Crystal; Case; Method; Remark; Result
α-cristobalite SiO2(101) with 4.9 single silanols per nm²; "band of the bend of CH bonded to two C and Hf (mixed with the C-C stretch of CH bonded to two C and Hf; the 3rd highest in wavenumber of 6 such; 4 modes per cell) at the reacting site after the step O-H* + HfCp2Cl2 → O-Hf(C5H5)2Cl* + HCl, 1.6 nm² cell"; rev-vdW-DF2; "not checked against measurements; the product may have lower forms"; IR intensity per cell with the field normal to the surface 3.3 km/mol
hydroxylated (1̄11) face of monoclinic-phase HfO₂ with singly coordinated OH at 2.3 nm⁻² and bridging OH at 2.3 nm⁻²; "band of the bend of OH bonded to two Hf (the 3rd highest in wavenumber of 4 such; one mode per cell) at the reacting site after the step O-H* + RuCp2 → O-Ru(C5H5)* + CpH, 1.3 nm² cell"; DFT-PBEsol; "not checked against measurements; the product may have lower forms"; IR intensity per cell with the field normal to the surface 9.3 km/mol
β-Si₃N₄(0001) surface terminated with 6.0 NH₂ and 6.0 NH per nm²; "band of the antisymmetric N-H stretch of weakly hydrogen-bonded NH2 bonded to Hf and Si (the higher in wavenumber of 2 such; one mode per cell) at the reacting site after the step N-H* + N-HfCl3* → (N)2HfCl2* + HCl (earlier: HfCl4 binds at N-H and loses Cl as HCl), 1.5 nm² cell"; DFT-PBEsol; "not checked against measurements; another conformer than in r2SCAN+rVV10; the product may have lower forms; rough, from few k-points"; in-plane IR intensity per cell (x + y) 52 km/mol
otherwise H-terminated Si(110); "band of the Si-H stretch of SiH3 bonded to Si (the lower in wavenumber of 2 such; 2 modes per cell) at the reacting site after the step SiH3CH3(g) → SiH3* + CH3* (at two bonded surface atoms (bare Si and bare Si)), 1.3 nm² cell"; r2SCAN+rVV10; "not checked against measurements; the product may have lower forms"; IR intensity per cell with the field normal to the surface 28 km/mol
amorphous InGaZnO₄ with 6.9 OH/nm²; band of the symmetric C-H stretch of CH3 bonded to Al (one mode per cell) at the reacting site after the step O-H* + O-AlMe2* → (O)2AlMe* + CH4 (earlier: AlMe3 monomer binds at O-H and loses Me as CH4), 1.2 nm² cell; DFT-PBEsol; "not checked against measurements; one small patch, and a learned potential made the glass; another conformer than in r2SCAN+rVV10; the product may have lower forms; rough, from few k-points"; in-plane IR intensity per cell (x + y) 9.4 km/mol
O/Ru(0001) at θ = 1/4 ML, hcp hollow sites, (2×2); "band of the C-H stretch of CH2 bonded to C and two Ru (the lower in wavenumber of 2 such; one mode per cell) at the reacting site after the step ZnEt2 → ZnEt* + Et*, 1.0 nm² cell"; rev-vdW-DF2; "not checked against measurements; the product may have lower forms"; IR intensity per cell with the field normal to the surface 2.2 km/mol
O/Mo(110) (2×1), 0.5 ML in threefold hollow sites; "band of the up-and-down vibration of H bonded to three Mo (mixed with the in-plane vibration of H bonded to three Mo; one mode per cell) at the reacting site after the step H2S → SH* + H* (H2S dissociates at a bond to H), 1.1 nm² cell"; DFT-PBEsol; "not checked against measurements; the product may have lower forms"; IR intensity per cell with the field normal to the surface 0.3 km/mol
hydroxylated (0001) surface of α-Al₂O₃ at a bridging OH coverage of 15.3 nm⁻²; "band of the C-C stretch of CH bonded to two C (mixed with the Si-C stretch of C bonded to two C and Si; bend of CH bonded to two C; the 3rd highest in wavenumber of 3 such; one mode per cell) at the reacting site after the step O-H* + SiPh(OMe)3 → O-SiPh(OMe)2* + MeOH, 1.4 nm² cell"; rev-vdW-DF2; "not checked against measurements; the product may have lower forms"; IR intensity per cell with the field normal to the surface 6.9 km/mol